Q: What does r2SCAN+rVV10 give for the reaction Si-O + HBr → Si-Br + H-O of one molecule with one Si-O bond in porous carbon-doped oxide (SiCOH) with a methyl-to-silicon ratio of 2:3 (Si27C18O45H54 supercell) (at one 1.62 Å bond picked as typical, with the attacked Si bonded to 3 O and 1 C, and the leaving O to 2 Si at an angle of 141° to the bond, with the molecule beside it, before it reacts) (remark: the glass is a bond-switching model)?
A: The Bader charge of the attacked Si is 3.15 e, the Bader charge of the leaving O is -1.63 e, the Bader charge of the molecule's Br is -0.23 e and the Bader charge of the transferred H is 0.22 e.

Task: estimate the r2SCAN+rVV10 result for the reaction Si-CH3 + HF → Si-F + CH4 of one molecule with one Si-CH3 bond in hydrogenated amorphous silicon carbonitride (SiCN:H) with 39% H (modelled as Si36N22C28H54) (at one 1.87 Å bond picked as typical, with the attacked Si bonded to 2 N and 2 C, and the leaving C to 3 H and 1 Si at angles of 107°, 111° and 115° to the bond, before the molecule comes) (remark: the glass is a bond-switching model).
Answer: Bader charge of the attacked Si 2.91 e and Bader charge of the leaving C -0.72 e